crystal  symmetry  case  functional  remark  theoretical band gap [eV]  measured
Pd2ZnIn2  P4/mbm  (100) surface, 10.3 Å thick film  r2SCAN meta-GGA  -  0.00  -
Y6CuSe3S2  C2/m  (010) surface, 17.8 Å thick film  HISS  -  0.00  -
yttrium tantalate  I4_1md  (110) surface, 7.3 Å thick film  sX-LDA  -  4.89  YTaO4 (phase not stated): optical gap 5.1 eV (undoped, absorption and luminescence spectra)
Co2PdNi  P-6m2  (11-20) surface, 7.7 Å thick film  HSE06 hybrid DFT  -  0.00  -
Cd5ZnS4TeSe  Pm  -  HSE06 hybrid DFT  -  1.29  -
Ti5Ru4Rh  P4/mmm  (110) surface, 8.6 Å thick film  HSE06 hybrid DFT  -  0.00  -
Ba4MgSn  P4/mmm  -  N12  -  0.00  -
Pd2In3Pb  Fmm2  -  DFT-LDA  -  0.00  -
Ti2GaC  R3m  -  r2SCAN meta-GGA  -  0.00  -
TiV3  Cmcm  -  HSE06 hybrid DFT  -  0.00  -
Ca6Mg2O  Fm-3m  (111) surface, 5.8 Å thick film  HISS  -  0.00  -
SrAs2S6  P-31m  -  TM  -  0.37  -
Rb2CdZn2O4  C2/m  (110) surface, 13.1 Å thick film  HSE06 hybrid DFT  doubtful: the cells may differ in a second way, such as a distortion that only some of them made, so their differences needn't come from the stated change  2.95  -
Ra2TeH2  -  thin (101)-oriented layer, ca. 8 Å thick, in the ordered crystal's own setting  HSE06 hybrid DFT  -  2.27  -
Zn3SSeTe  Imm2  (100) surface, 4.0 Å thick film  HSE06@PBE  -  2.82  -
Pb2CdSnSe4  R3m  (11-20) surface, 10.5 Å film  HSE06 hybrid DFT  -  1.07  -
WMoTe3Se  -  atomically thin sheet  PBE0@PBE  -  2.15  -
Ba4SrAu  P2_1/m  (010) surface, 4.2 Å thick film  r2SCAN+D3(BJ)-ATM  -  0.00  -
YInSe3  Cm  -  HSE06+D3  -  1.44  -
Y3PdAg2  P-3m1  -  HSEsol  -  0.00  -
Zr4Ru  I4/m  (110) surface, 11.0 Å thick film  HSE06 hybrid DFT  -  0.00  -
MgSc4Ag5  P4/mmm  (101) surface, 9.8 Å film  HSE06 hybrid DFT  -  0.00  -
MgAg2GeS4  I-4  (100) surface, 5.6 Å thick film  HSE06 hybrid DFT  -  2.82  -
V4GeSiN2  P-6m2  (11-20) surface, 5.9 Å thick film  HSE06 hybrid DFT  -  0.00  -